DFT results

Within r2SCAN+D3(BJ)-ATM, a (101)-oriented BaIn₂Te₄ surface (P4/nbm) (13.6 Å film) is found to have a CBM depth below vacuum of 4.09 eV. The (11-20) surface of SrCaZn2Si2 (P-3m1) (10.5 Å film) was studied in HISS, where its CBM depth below vacuum equals 3.39 eV. Within HSE06, a (010)-oriented BaCuBiTe₃ surface (P2₁/m) (4.4 Å film) is found to have a CBM depth below vacuum of 3.05 eV. A neutral Te vacancy in a sheet of SnTeS4 (36-atom cell) was studied in r²SCAN, where its CBM depth below vacuum equals 6.23 eV. a (010)-oriented Ca₂MgWN₄ surface (Pmn2₁) (12.8 Å film) was studied in PBEsol, where its CBM depth below vacuum equals 1.31 eV. A nanosheet of MgWO₄ (C2/c) (1 layer) was studied in OFR2, where its CBM depth below vacuum equals 3.90 eV. A nanosheet of ordered Sb₂SSe₀.₅Te₁.₅ (Cm) (2 layers) was studied in r2SCAN+D3(BJ) (remark: doubtful), where its CBM depth below vacuum equals 5.65 eV. A Bi_Pt center (next to 3 Se and 3 Te) in a sheet of Pt₃Se₄Te₂ (1 in 9) was studied in MS2 (remark: doubtful), where its CBM depth below vacuum equals 4.75 eV. Within HSE06+D3(BJ), a nanosheet of Bi₅SbSe₃Te₆ (Cm) (1 layer) (remark: doubtful) is found to have a CBM depth below vacuum of 4.59 eV. The (001) surface of YNiO3 (Pnma) (5.1 Å film) was studied in HSE06, where its CBM depth below vacuum equals 5.37 eV. a (001)-oriented PbO₂ surface (C2/m) (8.4 Å film) was studied in optB86b-vdW, where its CBM depth below vacuum equals 7.38 eV. a (010)-oriented ordered Mg₀.₂₅Cd₀.₇₅S₀.₅Te₀.₅ surface (Cm) (10.9 Å film) was studied in SCAN+rVV10, where its CBM depth below vacuum equals 3.87 eV. Within HSE12s, a (11-20)-oriented CsRbHCl surface (R3m) (9.1 Å film) is found to have a CBM depth below vacuum of 0.78 eV. a (11-20)-oriented InGeGaTe₃ surface (P3m1) (6.3 Å film) was studied in HSE06 (remark: doubtful: this k-mesh is coarse for a metal), where its CBM depth below vacuum equals 4.26 eV. a (100)-oriented Zn₂AlNO₂ surface (Cmc2₁) (4.7 Å film) was studied in PBEsol+D3(BJ), where its CBM depth below vacuum equals 3.42 eV. A (100) film of PtSiS (about 9 Å thick, with O for the outermost S) was studied in PBEsol, where its CBM depth below vacuum equals 4.96 eV. A nanosheet of TlGeF₂Br (P2₁/m) (2 layers) was studied in HSE06 (remark: doubtful: the cell may not be fully relaxed), where its CBM depth below vacuum equals 3.02 eV. Within PBEsol, a (010)-oriented NaHClBr surface (Cm) (4.4 Å film) is found to have a CBM depth below vacuum of 2.23 eV. The (100) surface of In6PSb5 (C2) (13.6 Å film) was studied in r²SCAN, where its CBM depth below vacuum equals 4.04 eV. Within PBEsol, Se substituting for Te in a sheet of WTe2 (12.5% Se) (remark: doubtful) is found to have a CBM depth below vacuum of 3.64 eV. Within HSEsol, H substituting for O (site 2 of 2) in a sheet of MoO2Cl2 (1 in 8) is found to have a CBM depth below vacuum of 5.64 eV. The (010) surface of GeO2 (Cc) (13.4 Å film) was studied in rSCAN (remark: doubtful: the cells may differ in a second way, such as a distortion that only some of them made, so their differences needn't come from the stated change), where its CBM depth below vacuum equals 4.87 eV. A nanosheet of ordered In₀.₇₅Ga₀.₂₅Se (Cm) (1 layer) was studied in r2SCAN+rVV10 (remark: doubtful), where its CBM depth below vacuum equals 4.18 eV. a (100)-oriented PbSn₄Se₅ surface (C2/m) (12.2 Å film) was studied in PBEsol (remark: doubtful: the cells may differ in a second way, such as a distortion that only some of them made, so their differences needn't come from the stated change), where its CBM depth below vacuum equals 4.24 eV.